{"formula": "Pb₃ZnS₄", "sg": "Pmn2₁, No. 31", "xc": "DFT-PBEsol", "V/N [Å³ per atom]": 24.3}